Computed values

Compound, Space group, Case, Method, Remark, Result
reaction Ru(CH3)Cp(CO)2* + H* → Ru(CH3)(CO)2* + CpH* on Ru(0001), -, -, harmonic transition-state theory on r2SCAN+rVV10//rev-vdW-DF2, "the same calculation in rev-vdW-DF2 missed its lab check on barriers; a ligand is bound by another atom than usual; only an estimate, as no saddle converged", "log10 kb (s⁻¹ per site, unit coverages) at 300 °C 1.4"
low quartz (SiO2), -, "gallium-lithium pair (Ga_{Si}–Li_{i}), charge +1, spin 1/2, about C1 symmetry, nucleus: Ga with 4 O at 1.74 to 1.93 Å and 1 Li at 2.63 Å, part of the defect, 1.93 Å from the atom with the most spin", DD-PBE0 on HSE06 geometries, "HSE06, which gave the structure, may spread the hole too far", ⁶⁹Ga nuclear quadrupole coupling eQV_zz/h -46.6 MHz; Voronoi spin population of the atom -0.005 electrons
pristine (-111) facet of m-HfO2, -, "F atom (in F5W; bonded to W; 2.8 Å above the adsorbate-free surface's top heavy atom) of the adsorbed product of the step WF6 → WF5* + F*, θ = 0.76 nm⁻²", HSE06 ΔSCF on r2SCAN+rVV10 geometries, "its lab check passed, but had no case like this; the product may have lower forms", "F 1s BE (vs. E_vac of the adsorbate-free surface, one-point calibration to experiment) 690.10 eV"
hydroxylated α-Al2O3(0001) slab carrying 15.3 bridging OH groups per square nanometer of surface, -, "C atom (in C5O5W; bonded to O and W; C-O 1.15 Å, C-W 2.04 Å; one of 4 alike) of the adsorbed product of the step W(CO)6 → W(CO)5* + CO, θ = 0.73 nm⁻²", HSE06 ΔSCF on r2SCAN+rVV10 geometries, "its lab check passed, but had no case like this; the product may have lower forms", "C 1s BE (vs. E_vac of the adsorbate-free surface, one-point calibration to experiment) 291.60 eV"
"In-Ga-Zn oxide (amorphous, 1:4:1 metal atomic ratio)", -, "O atom (bonded to 1 Ga and 2 Zn; 3.89 Å from the defect) at an O vacancy (charge 0; the missing O was bonded to 1 In, 1 Ga and 1 Zn; nearest metals In at 2.3 Å, Zn at 2.3 Å, Ga at 2.6 Å, Ga at 2.6 Å and Zn at 3.2 Å)", LAK on r2SCAN geometries, such values missed their lab check; a learned potential made the glass; it may ionize in a larger cell; includes a lasting rearrangement of the glass, ¹⁷O QCC (C_Q) -4.29 MHz
amorphous In-Ga-Zn oxide (In:Ga:Zn = 1:3:2), -, "O atom (neighbours Ga at 1.82 Å (which has 4 O), Zn at 1.94 Å (4 O), In at 2.08 Å (5 O)), defect-free, quenched sample 5, 1 eV broadening, energy scale calibrated to ZnO's measured peak", LAK with a full core hole on r2SCAN geometries, such values missed their lab check; a learned potential made the glass, "O K-edge absorption threshold (taken at a cross-section of 0.25 Mb) 532.06 eV; E_centroid (O K-edge XAS, 528–548 eV) 538.40 eV; photon energy hν of the single maximum in the O K-edge photoabsorption cross-section 535.1 eV"
amorphous In2O3, -, "O atom (bonded to 4 In at 2.14 to 2.21 Å), defect-free, quenched sample 7", LAK on r2SCAN geometries, such values missed their lab check; a learned potential made the glass, ¹⁷O QCC (C_Q) 1.40 MHz
uncovered (110) surface of SnO2 with the rutile structure, -, "ordered monolayer of the sulfonic acid C8H18O3S (R-SO3H → RSO3* + H*, R = octyl, H* on a surface anion), packing density 2.33 molecules/nm², 1 per supercell", rev-vdW-DF2, not checked against measurements; sensitive to the slab's thickness, "reaction energy per molecule relative to the uncoated surface and gas-phase molecules (negative = favorable) -3.46 eV; ΔE_rxn per unit area (vs uncoated surface + gas, negative if exothermic) -8.1 eV/nm²"
cubic Y2O3, Ia-3, "Ge on Y's site next to interstitial H, charge -1, spin 1/2, on the Y site with 6 O at a mean 2.28 Å, about C1 symmetry, nucleus: Ge with 2 O at 1.92 to 1.93 Å, part of the defect and with the most spin", PBEsol on HSE06 geometries, this charge is never the stable one, e²qQ/h of ⁷³Ge 46.5 MHz; Voronoi spin population of the atom 0.416 electrons
HfZrO4, "Pc, #7", "yttrium-vacancy pair (Y_{Zr}–V_{O}), polar orthorhombic phase, Hf and Zr in alternate (001) planes, charge +2, spin 1/2, on the O site with 1 Hf and 2 Zr at a mean 2.11 Å, about C1 symmetry, nucleus: Hf with 7 O at 2.07 to 2.24 Å, 2.11 Å from the atom with the most spin", PBEsol on HSE06 geometries, -, Voronoi spin population of the atom -0.005 electrons
the reaction AlH2(N(CH3)3)* → AlH(N(CH3)3)* + H* on Al-terminated Ni2Al3(10-11), -, -, rev-vdW-DF2, -, "dTS(Al-H), breaking bond 2.82 Å; absolute value of the transition-state imaginary frequency, frozen slab 424 cm⁻¹; net QTAIM charge on the adsorbate in the transition state -0.94 e; change in forward activation energy on including zero-point energy -0.07 eV"
non-crystalline InGaZnO4 formed by cooling at 270 kelvin per picosecond, -, hydroxyl's H at interstitial H (charge -1; with two electrons trapped on metals), LAK on r2SCAN geometries, "such values missed their lab check, which had only other elements; a learned potential made the glass; some sites may ionize in a larger cell; some sites aren't minima in HSE06; most sites include a lasting rearrangement of the glass; most sites are probably less stable than at charge +1", mean magnitude of the ²H quadrupolar coupling constant C_Q over 34 sites 0.244 MHz; minimum magnitude of the ²H quadrupolar coupling constant C_Q over 34 sites 0.100 MHz; largest absolute ²H quadrupole coupling constant C_Q among 34 sites 0.319 MHz; 1σ variation over 34 sites in the unsigned ²H NMR quadrupolar coupling C_Q 0.053 MHz
dipolar dissociation (DD) channel e⁻ + Sn(GeH3)Cl3 → Cl⁻ + [Sn(GeH3)Cl2]⁺ + e⁻ (gas phase), -, -, CCSD(T)//ωB97X-D3(BJ), not checked against measurements, thermodynamic energy threshold E_thr at 0 K 7.71 eV
borophosphosilicate glass with three B and two P to 14 Si (modelled as Si28B6P4O75), -, "reaction B-O + CH3OH → B-OCH3 + H-O of one molecule with one B-O bond, at one 1.35 Å bond picked for a low product, with the attacked B bonded to 3 O, and the leaving O to 1 B and 1 Si at an angle of 155° to the bond", r2SCAN+rVV10, the glass is a bond-switching model, ZPE correction to the energy of the unreacted molecule next to the bond (relative to the free gas and bare glass) 0.09 eV
wurtzite GaN with Zn on 16.7% of the cation sites and Zr on 16.7% of the cation sites, -, "(0001) film at -2% biaxial strain, one quasi-random Ga32Zn8Zr8N48 cell, lowest unconstrained path found for polarization reversal in 48 formula units", r2SCAN+rVV10, -, volume per cation at the transition state 24.05 Å3; transition-state c/a ratio 1.693; calculated VBM–CBM gap (at the transition state) 1.81 eV
monoclinic ZrO2, "P21/c, #14", "arsenic dopant on an oxygen site, threefold-coordinated O site, charge state +5, As relaxed off-site into an interstitial–vacancy-like configuration", DFT (r2SCAN), -, off-center displacement of As 1.76 Å
NiAl, "Pm-3m, #221", "interstitial helium atom, most stable position, referenced to gas-phase He", RPBE on rescaled r2SCAN geometries, not checked against measurements, solution energy without ZPE correction 4.80 eV; ZPE-corrected solution energy (ZPE from r2SCAN) 4.89 eV
PtCl2(CO)2 adsorbed on Si-terminated PtSi(011) (axes b < a < c) precovered with 3.8 CH3 per nm², -, lateral cell area: 1.58 nm², RPBE//rev-vdW-DF2, "the same calculation in rev-vdW-DF2 missed its lab check on clean surfaces; the layer rearranges into a higher form than its reference, and a lower one may exist; an adsorbed state may be short-lived; it may split as it lands", ΔE_ads (negative for stable adsorption) 1.53 eV
the reaction SiFN(CH3)2* → SiN(CH3)2* + F* on Ni/Si-terminated NiSi(010) (axes b < a < c), -, -, rev-vdW-DF2, this method missed its lab check, transition-state energy relative to the adsorbed reactant 0.97 eV
"AlN:Ga,Gd (8.33 and 8.33 cat%, respectively), layered hexagonal structure with the layers fixed flat", -, "cell and ions relaxed to zero stress, single Al40Ga4Gd4N48 SQS cell", r2SCAN+rVV10, -, effective coordination number of Al 4.4; mean bond length of aluminum atoms 1.951 Å; effective coordination number of Ga 4.6; mean bond length of gallium atoms 2.014 Å; effective coordination number of Gd 4.8; mean bond length of gadolinium atoms 2.225 Å
atomic H adsorbed on Ir(211) precovered with 5.5 O per nm², -, 1.09 nm² cell, rev-vdW-DF2, -, adsorbate net charge from Bader charge analysis -0.10 e; ΔΦ_ads 0.02 eV; largest harmonic frequency of the adsorbed species 1454 cm⁻¹
crystalline InAlP2 (P-4m2) with 3.4×10²⁰ cm⁻³ of Cd impurities at 3.12% In-site occupancy, -, "non-SOC calculation, ordered alloy host at its undoped r2SCAN lattice constants, periodic neutral impurity array", TASK on r2SCAN geometries, the same calculation in HSE06 missed its lab check; the band edge that is followed isn't the host's outermost in this method, calculated Δ(EC − EV) of the pristine host with the same density p of jellium-compensated holes 0.016 eV
clean aluminum (111) surface, -, "ordered monolayer of the amine C12H27N (R-NH2 → RNH2*, R = dodecyl), packing density 4.15 molecules/nm², 2 per supercell", rev-vdW-DF2, "this kind of calculation missed its lab check; such changes were mostly too negative; a thicker slab binds a little more weakly; its size may be too small, as electrons may leak into the layer", work function change upon coating -2.47 eV
"indium zinc oxide (amorphous, 5 In per 1 Zn)", -, "O atom (bonded to 2 In and 2 Zn; 2.86 Å from the defect) at an O vacancy holding one H (charge -1; as H on metal; the missing O was bonded to 4 In; nearest metals In at 1.7 Å, In at 2.4 Å, In at 2.4 Å, In at 2.8 Å and Zn at 3.4 Å)", DFT (r2SCAN), "such values missed their lab check; a learned potential made the glass; metals trap two of the electrons, and in HSE06 such forms are almost never as stable as charge +1", ¹⁷O QCC (C_Q) -1.90 MHz; asymmetry ηQ of the quadrupole coupling tensor 0.67
4H-SiC, -, "scandium-oxygen pair (Sc_{Si}–O_{i}), 4H polytype, charge 0, spin 1/2, on the quasi-cubic site of Si, about Cs symmetry, nucleus: O with 1 C at 1.36 Å, 1 Si at 1.66 Å and 1 Sc at 2.03 Å, part of the defect, 1.36 Å from the atom with the most spin", DD-PBE0 on HSE06 geometries, -, ¹⁷O isotropic hyperfine coupling constant -10.0 MHz; ¹⁷O dipolar hyperfine coupling T (A∥ = a_iso + 2T) -13.0 MHz; ¹⁷O CQ 8.72 MHz; Voronoi spin population of the atom 0.078 electrons
the product complex of the gas-phase ligand exchange Ru(CH3)2Cl2 + Al(CH3)3 → Ru(CH3)3Cl + Al(CH3)2Cl, -, triplet, ωB97M-V//ωB97X-D3(BJ), not checked against measurements, ΔH(298 K) relative to separated reactants -165.7 kJ mol⁻¹
In on Al's site near the interface of Al2O3 on As-terminated In0.5Ga0.5As(001), -, "0.4 Å from the upper As-terminated (001) face of In0.5Ga0.5As, interface 1, into amorphous Al2O3, 4 O bonded", hybrid DFT (HSE06), one site in one model; includes a wider rearrangement of the stack; not converged with the cell's size; this method missed its lab check, effective correlation energy U_eff at charge state -1 -0.56 eV
reaction Al(N(CH3)2)(acac)* → Al(N(CH3)2)* + acac* on Al/Cu-terminated η2-CuAl(001) (axes b < c < a), -, acac: acetylacetonate, harmonic transition-state theory on r2SCAN+rVV10//rev-vdW-DF2, the same calculation in rev-vdW-DF2 missed its lab check on barriers, "log10(k1/s⁻¹), forward step, T = 200 °C -7.1; log10(k1/s⁻¹), forward step, T = 300 °C -3.2; log10(k1/s⁻¹), forward step, T = 400 °C -0.5; log10 kb (s⁻¹ per site, unit coverages) at 300 °C 2.6"
"GaN(10-10), with one NH2 on each top Ga and one H on each top N", -, "band of the antisymmetric Ga-N stretch of NH bonded to three Ga (mixed with the Ga-N stretch of NH2 bonded to Ga; 11 modes per cell), 1.0 nm² cell", r2SCAN+rVV10, -, bond length averaged over the stretching bonds 1.949 Å; Cartesian force constant of the bonded pair projected onto the bond axis 8.7 eV/Å²
O vacancy in the near-interface region of SiO2 on polar-face Al0.25Ga0.75N, -, "5.9 Å into the amorphous SiO2 from interface 1, the metal face, (0001), of Al0.25Ga0.75N against SiO2, total charge 0, reaction: among the atoms of Si-Si + H2, a step that breaks H-H and forms Si-H and Si-H", HISS, one path at one site in one model; a more direct path may be much lower; may include a change elsewhere in the stack; not checked against measurements, reverse barrier 4.88 eV
surface reaction MoO2Cl2_ads → MoO2Cl_ads + Cl_ads on Mo(110) with 3.6 × 10¹⁴ cm⁻² of preadsorbed C2H5, -, lateral cell area: 1.12 nm², harmonic transition-state theory on r2SCAN+rVV10//rev-vdW-DF2, "the same calculation in rev-vdW-DF2 missed its lab check on clean surfaces' barriers; the layer rearranges into a higher form than its reference, and a lower one may exist; it may split as it lands; no saddle, and the path may rise further; may be too fast, as any rise to the separated fragments isn't counted", "log10(k1/s⁻¹), forward step, T = 200 °C 9.9; log10(k1/s⁻¹), forward step, T = 300 °C 10.5; log10(k1/s⁻¹), forward step, T = 400 °C 10.8"
InN, -, platinum dopant on an indium site, hybrid DFT (HSE06), a charge may not be stable; a lower state may be missing; a further charge may be stable; this method missed its lab check, upper limit of the stable charge-state range 3 e